Simulation summary

At the r²SCAN+rVV10 level, Na5TlBr6 (C2/m) shows a closest Na–Br contact distance of 2.85 Å and a closest Tl–Br contact distance of 3.20 Å.

At the r²SCAN level, Ba₂Pt₄Sn₃Ge (#115) shows a closest Pt–Ge contact distance of 2.66 Å, a closest Pt–Sn contact distance of 2.66 Å and a closest Ba–Sn contact distance of 3.52 Å.

According to r²SCAN+U, BaAg₂NpBr₈ (#2) has a closest Ag–Br contact distance of 2.61 Å, a closest Np–Br contact distance of 2.76 Å and a closest Ba–Br contact distance of 3.20 Å.

According to r²SCAN, ZnScF5 (C2/c) has a closest Zn–F contact distance of 1.90 Å and a closest Sc–F contact distance of 1.99 Å.

At the r²SCAN level, Y₂Cu₇Al₃ (#10) shows a closest Cu–Al contact distance of 2.48 Å, a nearest-neighbour spacing d(Cu–Cu) of 2.51 Å and a closest Y–Cu contact distance of 2.90 Å.

According to r²SCAN, Ca2Au4ZnGa3 (P-4m2) has a closest Au–Ga contact distance of 2.50 Å, a closest Au–Zn contact distance of 2.61 Å and a closest Ca–Au contact distance of 3.31 Å.

According to r²SCAN, CaGa4Al (P6/mmm) has a nearest-neighbour spacing d(Ga–Ga) of 2.59 Å, a closest Ga–Al contact distance of 2.94 Å and a closest Ca–Ga contact distance of 3.21 Å.

At the r²SCAN level, La2IrPd3Sb4 (P-4m2) shows a closest Pd–Sb contact distance of 2.60 Å, a closest Ir–Sb contact distance of 2.67 Å and a closest La–Ir contact distance of 3.42 Å.